Simulation summary

Within PBE, LiNaNbO6Ta (Cm) is found to have an energy of mixing from Li2TaNbO6 and Na2TaNbO6 in the Amm2 structure of 1.704 meV/atom.